Calculated properties

* zinc-blende SiGe (space group F-43m, No. 216): HSEsol calculated largest spacing between adjacent energy levels near the Fermi level 1.111 eV, calculated E_LUMO − E_HOMO 1.111 eV [experiment: Si0.5Ge0.5 (alloy, amorphous): optical gap 1.45 eV (film, hydrogenated a-Si,Ge:H, about 50 at.% Ge, glow discharge, Tauc plot)]
* Fe2CoPt2MnNi2 (space group C2/m): PBE volumetric mass density 11.86 g/cm³, mean NN distance 2.614 angstrom, unit cell dimension a 9.037 angstrom, unit cell dimension b 5.321 angstrom, c 5.229 angstrom, angle between the a and c axes of the conventional cell 125.2 deg
* Pt3Rh5 (space group I4/mmm, No. 139): r2SCAN mean atomic volume 14 Å^3/atom
* Si4C3Ge (space group Cm, No. 8), point defect As_{C} (site 2 of 3), As doping level: 16.7%: PBE unit cell dimension a 12.90 angstrom, unit cell dimension b 3.242 angstrom, c 6.070 angstrom, average distance from the dopant site to its 4 nearest neighbors 2.411 angstrom, ΔV_atom/V_atom 8.652 %
* Mg3Cd (space group P6_3/mmc, No. 194), neutral point defect Mg_{Cd}, simulation box of 24 atoms: PBE DOS near EF (about ±0.4 eV) 0.344 states/eV per atom
* CdZnO2 (space group P3m1), (11-20) surface, 16.8 Å film: PBEsol0 calculated minimum direct energy gap 2.461 eV
* SnGe3 (space group P3m1, No. 156), neutral point defect V_{Ge} (site 5 of 6), Ge-rich limit, 32-atom supercell: r2SCAN+rVV10 (remark: doubtful: it includes the strain energy of another functional's geometry) defect formation energy 2.1 eV
* Li2AgP(0001) slab (space group P6_3/mmc, No. 194), thickness t = 15.2 Å: PBEsol DOS near EF (about ±0.2 eV) 0.079 states/eV per atom
* HgMg3S2Se2(11-20) slab (space group P3m1, No. 156), thickness t = 6.2 Å: r2SCAN+D3(BJ) CBM depth below vacuum 3.7 eV
* 3R-molybdenum diselenide (space group R3m, No. 160), neutral point defect V_{Mo}, simulation box of 36 atoms: rVV10 (remark: doubtful: the moment doesn't fit the electron count, so bands are partly filled on this k-mesh) total magnetization of the cell 2.109 μ_B, maximum local spin moment 0.136 μ_B
* orthorhombic magnesium silicon nitride, point defect Li_{Mg}, 1 out of 8: vdW-DF-C09 (remark: doubtful: it includes the strain energy of another functional's geometry) energy of substitution 2.5 eV
* LiFe2ZnAs2(110) slab (space group Pmma, No. 51), thickness t = 7.7 Å: PBE (remark: doubtful: it includes the strain energy of another functional's geometry) surface formation energy 1.2 J m⁻²